Simulation summary

- CdBeS2 (Pmc21), S migration by the interstitial mechanism, path: the easiest: r2SCAN on a learned potential's paths activation barrier for hopping 0.61 eV